{"formula": "SnGe3S2Se2", "sg": "R3m", "case": "-1.5% biaxial strain in the (0001) plane", "xc": "DFT (LDA)", "E_strain [meV atom⁻¹]": 3.192, "average of the two in-plane principal stresses (tension taken as positive) [GPa]": -1.597}
{"formula": "CaVZnF6", "sg": "P312", "case": "keeping the SrVZnF6 lattice", "xc": "DFT-PBEsol", "theoretical E_g [eV]": 0.3}
{"formula": "Sn4MgSe2Te3", "sg": "R3m", "case": "keeping the Pb4MgSe2Te3 lattice", "xc": "DFT-PBEsol", "theoretical direct band gap [eV]": 0.373}
{"formula": "Sn2GeSi", "sg": "P-6m2", "xc": "HSE12s", "mean atomic volume [A^3/atom]": 28}
{"formula": "Rh7Ga", "sg": "Fm-3m", "case": "[001] axis strained uniaxially by +0.8%", "xc": "PET-MAD-S 1.6 (machine-learned potential)", "E_strain [meV atom⁻¹]": 0.609, "applied uniaxial stress (σ > 0 for tension) [GPa]": 1.810}
{"formula": "Ti2PtAl3", "sg": "R-3m", "xc": "PET-OMat-S (machine-learned potential)", "elastic stiffness constant C44 [GPa]": 93.66, "Poisson's ratio (Hill)": 0.234, "polycrystalline longitudinal sound velocity [km/s]": 6.252, "isotropic aggregate V_S [km/s]": 3.686, "Debye temperature derived from elastic moduli [K]": 483.7}
{"formula": "Ni2B (dinickel boride)", "sg": "I4/mcm", "case": "[001] axis strained uniaxially by +2.4%", "xc": "PET-OMAD-S (machine-learned potential)", "lowest optical phonon frequency at Γ (imaginary shown as negative) [1/cm]": 126.9}
{"formula": "Ge3SeTe2", "sg": "C2/c", "xc": "DFT-PBEsol", "mean atomic volume [A^3/atom]": 24}
{"formula": "Si (silicon)", "sg": "C2/m", "case": "[100] axis strained uniaxially by +2%", "xc": "HSE12s", "theoretical direct band gap [eV]": 1.124, "lab value": "unstrained Si (phase not stated): smallest direct gap = 3.4 eV (4 K)"}
{"formula": "Ga3Al2N4P", "sg": "Cm", "xc": "DFT-PBEsol", "mean atomic volume [A^3/atom]": 12}
{"formula": "WCu5", "sg": "R32", "case": "keeping the WPt5 lattice", "xc": "DFT-PBEsol", "net spin moment [μ_B/atom]": 0.2}
{"formula": "CsNa2Sb", "sg": "Fm-3m", "xc": "AM05", "incompressibility [GPa]": 18}
{"formula": "CdAlAsSe", "sg": "R3m", "case": "biaxially strained by -1% in the (0001) plane", "xc": "DFT-PBEsol", "theoretical E_g [eV]": 1.0}
{"formula": "Cs3Rb2CuSb2", "sg": "R-3m", "case": "applied [0001]–[11-20] shear of +4.5%", "xc": "DFT (r2SCAN)", "static relative permittivity": 13}
{"formula": "CoNiSi2", "sg": "P4mm", "case": "keeping the PtNiSi2 lattice", "xc": "rMS-RPBEl", "net spin moment [μ_B/atom]": 0.2}
{"formula": "Zr5Zn", "sg": "P4/mmm", "xc": "DFT (r2SCAN)", "N(E) within ~0.2 eV of E_F [states/eV per atom]": 1.231}
{"formula": "InGa3P3Sb", "sg": "Pm", "case": "applied [010]–[100] shear of +2.25%", "xc": "MACE-MPA-0 (machine-learned potential)", "remark": "without LO-TO splitting", "highest Γ-point phonon frequency [1/cm]": 327}
{"formula": "Cd6S3Se2Te", "sg": "P31m", "xc": "PET-OMat-S (machine-learned potential)", "elastic stiffness constant C44 [GPa]": 13.08, "Poisson's ratio (Hill)": 0.351, "polycrystalline longitudinal sound velocity [km/s]": 3.628, "isotropic aggregate V_S [km/s]": 1.738, "Debye temperature derived from elastic moduli [K]": 189.5}
{"formula": "MgCd2S2Te", "sg": "P3m1", "case": "biaxially strained by +1.5% in the (0001) plane", "xc": "SevenNet-l3i5 (machine-learned potential)", "remark": "without LO-TO splitting", "highest Γ-point phonon frequency [1/cm]": 278}
{"formula": "In6N5As", "sg": "P31m", "xc": "DFT-PBEsol", "remark": "without LO-TO splitting", "highest Γ-point phonon frequency [1/cm]": 554}
{"formula": "ZrTi2Ag", "sg": "P4/mmm", "xc": "vdW-DF-C09", "N(E) within ~0.2 eV of E_F [states/eV per atom]": 0.882, "⟨v_F⟩ [10⁵ m/s]": 2.421}
{"formula": "ordered InSe0.5S0.5", "sg": "R3m", "xc": "r²SCAN+rVV10", "mean atomic volume [A^3/atom]": 28}
{"formula": "Sc2Zn", "sg": "I4/mmm", "xc": "hybrid DFT (HSE06)", "theoretical E_g [eV]": 0.0}
{"formula": "PbSbO2Br", "sg": "P21/m", "xc": "SevenNet-0+D3(BJ) (machine-learned potential)", "formation energy from the elements [eV per atom]": -1.3}
{"formula": "InGa5BAs7", "sg": "R3m", "xc": "HISS", "electron band mass [mₑ]": 0.14}
{"formula": "Mg3Sb2O8", "sg": "R-3m", "xc": "DFT-PBEsol", "static relative permittivity": 11}
{"formula": "Sc3AlN4", "sg": "Cmmm", "xc": "WC", "theoretical direct band gap [eV]": 0.213}
{"formula": "Y4SbS3", "sg": "Cmmm", "xc": "MS-B86bl", "mean atomic volume [A^3/atom]": 23}
{"formula": "fluorite-type lead dioxide", "xc": "DFT (r2SCAN)", "formation energy from the elements [eV per atom]": -0.8, "lab value": "PbO2 (plattnerite, P42/mnm): formation enthalpy = -277.4 kJ/mol, or -0.9584 eV/atom (298.15 K)"}
{"formula": "BaSr2O3", "sg": "Immm", "xc": "hybrid DFT (HSE06)", "crystal density [g/cm3]": 5.115, "average nearest-neighbor distance ⟨d_NN⟩ [Å]": 2.494, "length of lattice vector a [Å]": 3.732, "b [Å]": 4.986, "c-axis lattice parameter [Å]": 12.58, "average distance from the Sr site to its 5 nearest neighbors [Å]": 2.463}
{"formula": "Ni6In5Sn", "sg": "R32", "case": "applied [0001]–[1-100] shear of +0.75%", "xc": "r²SCAN+rVV10", "N(E) within ~0.4 eV of E_F [states/eV per atom]": 0.498, "E_strain [meV atom⁻¹]": 0.148, "shear stress τ [GPa]": 0.376}
{"formula": "ScHf3O2S2", "sg": "P3m1", "xc": "optB86b-vdW", "mean atomic volume [A^3/atom]": 14}